Calculated properties

Calculations on PbMgSSe in C2/m with HSE06 yield a mean bond length between the Pb site and its 4 nearest neighbours of 2.932 Å.
Calculations on HgPbS2 in Cm with r²SCAN yield a mean bond length between the Pb site and its 4 nearest neighbours of 2.867 Å.
Calculations on Cu<sub>2</sub>CdPbS<sub>2</sub>Se<sub>2</sub> in C2 with r²SCAN yield a mean bond length between the Pb site and its 4 nearest neighbours of 2.661 Å.
Calculations on Sn5PbAs6 in Cm with r2SCAN+D3(BJ) yield a mean bond length between the Pb site and its 4 nearest neighbours of 2.772 Å.
Calculations on Pb<sub>2</sub>Cd<sub>2</sub>Se<sub>3</sub>Te in Pm with PBEsol yield a mean bond length between the Pb site and its 4 nearest neighbours of 2.963 Å.
With PBEsol, we obtain for Sn<sub>2</sub>GePb<sub>5</sub> in Pm a mean bond length between the Pb site and its 4 nearest neighbours of 2.918 Å.
Calculations on PbZnSeTe in Cc with PBEsol yield a mean bond length between the Pb site and its 4 nearest neighbours of 3.061 Å.
Calculations on PbGeSi4 in Cm with r²SCAN yield a mean bond length between the Pb site and its 4 nearest neighbours of 2.654 Å.
With HSE06, we obtain for Sr<sub>2</sub>Ca<sub>2</sub>Pb<sub>2</sub>P<sub>2</sub>BiSb in Cm a mean bond length between the Pb site and its 4 nearest neighbours of 3.034 Å.
Calculations on PbGe5P6 in Cm with r2SCAN+D3(BJ) yield a mean bond length between the Pb site and its 4 nearest neighbours of 2.615 Å.
Calculations on PbGeSi in C2/m with r²SCAN yield a mean bond length between the Pb site and its 4 nearest neighbours of 2.765 Å.